First-principles data

rev-vdW-DF2 predicts that the reaction TaF* → Ta* + F* on Si-terminated TaSi2(10-12) precovered with 15.7 Si per nm² (1.53 nm² cell) (remark: the layer has a lower arrangement that the search missed; the surface itself rearranges; the layer rearranges into a lower form than its reference; the layer is metastable) has a Ta-F distance in the transition state (breaking bond) of 2.52 Å, a magnitude of the transition state's imaginary frequency (rigid slab) of 103 cm-1, a net Bader charge on the adsorbate in the transition state of -0.01 e and a zero-point correction to the forward barrier of -0.02 eV. DFT (r2SCAN) gives In on Hf's site next to Lu on Hf's site in monoclinic HfO2 (P21/c) (net spin 1 μB at charge -1 and 0 μB at charge -2, in a metastable form at charge -1) (remark: one charge is never the lowest (negative U); the pair isn't bound at some charges; depends on the cell's size; such energies were too low in their lab check) a vertical emission energy if radiative (electron capture at charge -1) of 3.99 eV.